* NbTi2Mo3N6 in No. 156, at 2.5 GPa: PBE volume change -0.793 %
* LiAlSn2P4 in No. 82, at 1.5 GPa: PBE volume change -2.529 %
* V8CN in No. 123, at 9 GPa: PBE volume change -3.728 %
* Ni2Cu3Al3 in P4mm, at 5 GPa: PBEsol volume change -3.124 %
* B2NP in No. 164, at 2 GPa: rVV10 volume change -3.943 %
* PbSi7C4Ge4 in No. 156, at 2.5 GPa: PBEsol volume change -2.562 %
* ZrMoN2 in P-6m2, at 7.5 GPa: PBEsol volume change -2.320 %
* PbZrO2Se in No. 123, at 10 GPa: PBEsol volume change -7.692 %
* ScAgC2 in No. 129, at 4 GPa: PBE volume change -3.069 %
* VMoCo2Si2 in P-4m2, at 3 GPa: PBE volume change -1.433 %
* LuNbO4 in P-4m2, at 16 GPa: r2SCAN volume change -6.906 %
* SrAl2SnO6 in No. 121, at 4 GPa: r2SCAN volume change -2.112 %
* RuO2 in No. 136, at 9 GPa: PBEsol volume change -2.976 %
* Nd2NiO4 in No. 139, at 3 GPa: PBE (remark: not the ground state) volume change -1.882 %
* Cd2ZnTe3 in No. 119, at 1 GPa: PBEsol volume change -2.123 %
* BaMnSb2 in No. 139, at 4 GPa: r2SCAN volume change -8.130 %